When PdRbCsH4 (P-4n2, #118) is calculated with SOGGA (remark: doubtful: it includes the strain energy of another functional's geometry), the enthalpy of mixing ΔH_mix from the P42/mnm end members Cs2PdH4 and Rb2PdH4 is 5.304 meV atom⁻¹.